First-principles data

* orthorhombic ordered Cd0.5Zn0.5Se [Pmn21]: PBEsol lowest optical phonon frequency at Γ (imaginary shown as negative) 33.74 cm⁻¹, average lattice thermal conductivity at 300 K 5.108 W/m·K, isotropic average of the lattice thermal conductivity tensor at 300 K in the absence of isotopic disorder 5.200 W/m·K
* monoclinic ordered Sr2Cd0.5Hg0.5As2 [Cm], biaxially strained by +0.5% in the (001) plane: PET-OMat-S (machine-learned potential) lowest optical phonon frequency at Γ (imaginary shown as negative) 43.89 cm⁻¹